Computed values

reaction of Rh(CH$_{2}$CHCH$_{2}$)(CO)$_{2}$(g) with 1/4 O$_{2}$(g) to give Rh(s), 5/6 CH$_{3}$CHCH$_{2}$(g) and 5/2 CO(g) | rev-vdW-DF2 (remark: this method missed its lab check, putting depositions too far uphill) | electronic contribution to the reaction energy 0.35 eV | free energy of reaction, ΔG$_{r}$, at 200 °C and a partial pressure of 1 bar for each gas -1.19 eV | free energy of reaction, ΔG$_{r}$, at 300 °C and a partial pressure of 1 bar for each gas -1.48 eV | free energy of reaction, ΔG$_{r}$, at 400 °C and a partial pressure of 1 bar for each gas -1.77 eV
the reaction Sc(MeCp)3(g) + 3 [Al(CH3)2Cl]2(g) → Al3Sc(s) + 3 Al(CH3)Cl2(g) + 9/2 cyclo[C(CH2)CHCHCHCH](g) + 21/2 H2(g) | RPBE//rev-vdW-DF2 (remark: this method missed its lab check, putting depositions too far uphill) | electronic contribution to the reaction energy 14.01 eV | free energy of reaction, ΔG$_{r}$, at 200 °C and a partial pressure of 1 bar for each gas 3.69 eV | free energy of reaction, ΔG$_{r}$, at 300 °C and a partial pressure of 1 bar for each gas 1.99 eV | free energy of reaction, ΔG$_{r}$, at 400 °C and a partial pressure of 1 bar for each gas 0.27 eV
the reaction 2 Ru(dmbd)(CO)3(g) + 3 SiCl4(g) + 4 H2(g) → Ru2Si3(s) + 4 CH3CCH(g) + 6 CO(g) + 12 HCl(g), dmbd: 2,3-dimethylbutadiene | r²SCAN+rVV10//rev-vdW-DF2 (remark: this method missed its lab check, putting depositions too far uphill) | electronic contribution to the reaction energy 20.65 eV | free energy of reaction, ΔG$_{r}$, at 200 °C and a partial pressure of 1 bar for each gas 9.97 eV | free energy of reaction, ΔG$_{r}$, at 300 °C and a partial pressure of 1 bar for each gas 7.97 eV | free energy of reaction, ΔG$_{r}$, at 400 °C and a partial pressure of 1 bar for each gas 5.98 eV
reaction Ru(MeCp)2(g) + CH3CH(CH3)OH(g) → Ru(s) + CH3C(CH3)O(g) + 4 CH3CCH(g) | rev-vdW-DF2 (remark: this method missed its lab check, putting depositions too far uphill) | electronic contribution to the reaction energy 7.20 eV | free energy of reaction, ΔG$_{r}$, at 200 °C and a partial pressure of 1 bar for each gas 3.93 eV | free energy of reaction, ΔG$_{r}$, at 300 °C and a partial pressure of 1 bar for each gas 3.33 eV | free energy of reaction, ΔG$_{r}$, at 400 °C and a partial pressure of 1 bar for each gas 2.72 eV
reaction MoO2Cl2(g) + CH3OH(g) → Mo(s) + CO2(g) + 2 HCl(g) + H2O(g) | rev-vdW-DF2 (remark: this method missed its lab check, putting depositions too far uphill) | electronic contribution to the reaction energy 1.31 eV | free energy of reaction, ΔG$_{r}$, at 200 °C and a partial pressure of 1 bar for each gas -0.01 eV | free energy of reaction, ΔG$_{r}$, at 300 °C and a partial pressure of 1 bar for each gas -0.25 eV | free energy of reaction, ΔG$_{r}$, at 400 °C and a partial pressure of 1 bar for each gas -0.49 eV
reaction 56/9 Al3Sc(s) + Sc(Me-amd)Cp2(g) → 14/3 Al4C3(s) + 47/9 ScH2(s) + 2 ScN(s) + 77/18 H2(g), Me-amd: N,N'-dimethylacetamidinate | optB88-vdW//rev-vdW-DF2 (remark: this method missed its lab check, putting depositions too far uphill) | electronic contribution to the reaction energy -13.52 eV | free energy of reaction, ΔG$_{r}$, at 200 °C and a partial pressure of 1 bar for each gas -15.96 eV | free energy of reaction, ΔG$_{r}$, at 300 °C and a partial pressure of 1 bar for each gas -16.01 eV | free energy of reaction, ΔG$_{r}$, at 400 °C and a partial pressure of 1 bar for each gas -16.07 eV
the reaction WOF4(g) + 5/2 Si2H6(g) → WSi2(s) + 2 SiF2(g) + SiO(g) + 15/2 H2(g) | r²SCAN+rVV10//rev-vdW-DF2 (remark: this method missed its lab check, putting depositions too far uphill) | electronic contribution to the reaction energy 0.46 eV | free energy of reaction, ΔG$_{r}$, at 200 °C and a partial pressure of 1 bar for each gas -3.81 eV | free energy of reaction, ΔG$_{r}$, at 300 °C and a partial pressure of 1 bar for each gas -4.61 eV | free energy of reaction, ΔG$_{r}$, at 400 °C and a partial pressure of 1 bar for each gas -5.42 eV
reaction TaBr5(g) + 7/3 [AlCl3]2(g) + 7 H2(g) → Al3Ta(s) + 5/3 AlBr3(g) + 14 HCl(g) | rev-vdW-DF2 (remark: this method missed its lab check, putting depositions too far uphill) | electronic contribution to the reaction energy 14.63 eV | free energy of reaction, ΔG$_{r}$, at 200 °C and a partial pressure of 1 bar for each gas 10.73 eV | free energy of reaction, ΔG$_{r}$, at 300 °C and a partial pressure of 1 bar for each gas 9.94 eV | free energy of reaction, ΔG$_{r}$, at 400 °C and a partial pressure of 1 bar for each gas 9.16 eV
reaction Ti(N(CH3)2)2Cl2(g) + 11/3 Al(CH3)3(g) + 9/2 H2(g) → Al3Ti(s) + 2/3 AlCl3(g) + 2 CH3NCH2(g) + 11 CH4(g) | optB88-vdW//rev-vdW-DF2 (remark: this method missed its lab check, putting depositions too far uphill) | electronic contribution to the reaction energy -4.13 eV | free energy of reaction, ΔG$_{r}$, at 200 °C and a partial pressure of 1 bar for each gas -5.26 eV | free energy of reaction, ΔG$_{r}$, at 300 °C and a partial pressure of 1 bar for each gas -5.61 eV | free energy of reaction, ΔG$_{r}$, at 400 °C and a partial pressure of 1 bar for each gas -5.93 eV
reaction Co(CO)3(NO)(g) + 5/2 H2(g) → Co(s) + 3 CO(g) + NH3(g) + H2O(g) | RPBE//rev-vdW-DF2 (remark: this method missed its lab check, putting depositions too far uphill) | electronic contribution to the reaction energy -0.57 eV | free energy of reaction, ΔG$_{r}$, at 200 °C and a partial pressure of 1 bar for each gas -1.45 eV | free energy of reaction, ΔG$_{r}$, at 300 °C and a partial pressure of 1 bar for each gas -1.70 eV | free energy of reaction, ΔG$_{r}$, at 400 °C and a partial pressure of 1 bar for each gas -1.93 eV
reaction TaCl5(g) + 13/2 Si2Cl6(g) → TaSi2(s) + 11 SiCl4(g) | rev-vdW-DF2 (remark: this method missed its lab check, putting depositions too far uphill) | electronic contribution to the reaction energy -1.70 eV | free energy of reaction, ΔG$_{r}$, at 200 °C and a partial pressure of 1 bar for each gas -3.48 eV | free energy of reaction, ΔG$_{r}$, at 300 °C and a partial pressure of 1 bar for each gas -3.80 eV | free energy of reaction, ΔG$_{r}$, at 400 °C and a partial pressure of 1 bar for each gas -4.10 eV
the reaction 3 Al(N(CH3)2)3(g) + Ni(CH2CHCH2)Cp(g) → NiAl3(s) + 17/5 CpH(g) + 9 HCN(g) + 173/10 H2(g) | optB88-vdW//rev-vdW-DF2 (remark: this method missed its lab check, putting depositions too far uphill) | electronic contribution to the reaction energy 22.77 eV | free energy of reaction, ΔG$_{r}$, at 200 °C and a partial pressure of 1 bar for each gas 1.65 eV | free energy of reaction, ΔG$_{r}$, at 300 °C and a partial pressure of 1 bar for each gas -1.84 eV | free energy of reaction, ΔG$_{r}$, at 400 °C and a partial pressure of 1 bar for each gas -5.36 eV
the reaction NiCp(NO)(g) + 4 SiH3Cl(g) → NiSi2(s) + 2 SiCl2(g) + 2 C2H2(g) + CO(g) + 5 H2(g) + NH3(g) | rev-vdW-DF2 (remark: this method missed its lab check, putting depositions too far uphill) | electronic contribution to the reaction energy 3.76 eV | free energy of reaction, ΔG$_{r}$, at 200 °C and a partial pressure of 1 bar for each gas -0.45 eV | free energy of reaction, ΔG$_{r}$, at 300 °C and a partial pressure of 1 bar for each gas -1.26 eV | free energy of reaction, ΔG$_{r}$, at 400 °C and a partial pressure of 1 bar for each gas -2.08 eV
reaction Cu(hfac)2(g) + 2 [AlI3]2(g) + 4 H2(g) → CuAl2(s) + 2 Al(hfac)I2(g) + 8 HI(g), hfac: hexafluoroacetylacetonate | r²SCAN+rVV10//rev-vdW-DF2 (remark: this method missed its lab check, putting depositions too far uphill) | electronic contribution to the reaction energy 4.59 eV | free energy of reaction, ΔG$_{r}$, at 200 °C and a partial pressure of 1 bar for each gas 2.17 eV | free energy of reaction, ΔG$_{r}$, at 300 °C and a partial pressure of 1 bar for each gas 1.73 eV | free energy of reaction, ΔG$_{r}$, at 400 °C and a partial pressure of 1 bar for each gas 1.29 eV
the reaction IrCp(CO)2(g) + 25/2 O3(g) → Ir(s) + 5 CO2(g) + 2 CO(g) + 25/2 O2(g) + 5/2 H2O(g) | RPBE//rev-vdW-DF2 (remark: this method missed its lab check, putting depositions too far uphill) | electronic contribution to the reaction energy -43.18 eV | free energy of reaction, ΔG$_{r}$, at 200 °C and a partial pressure of 1 bar for each gas -48.84 eV | free energy of reaction, ΔG$_{r}$, at 300 °C and a partial pressure of 1 bar for each gas -50.05 eV | free energy of reaction, ΔG$_{r}$, at 400 °C and a partial pressure of 1 bar for each gas -51.23 eV
reaction Mo((CH3)3CN)2(N(CH3)2)2(g) + 2 SiH2I2(g) → MoSi2(s) + (CH3)3CNH2(g) + CH3C(CH2)CH3(g) + 2 CH3NCH2(g) + 1/2 H2(g) + 1/2 N2(g) + 4 HI(g) | r²SCAN+rVV10//rev-vdW-DF2 (remark: this method missed its lab check, putting depositions too far uphill) | electronic contribution to the reaction energy 3.58 eV | free energy of reaction, ΔG$_{r}$, at 200 °C and a partial pressure of 1 bar for each gas -0.88 eV | free energy of reaction, ΔG$_{r}$, at 300 °C and a partial pressure of 1 bar for each gas -1.70 eV | free energy of reaction, ΔG$_{r}$, at 400 °C and a partial pressure of 1 bar for each gas -2.52 eV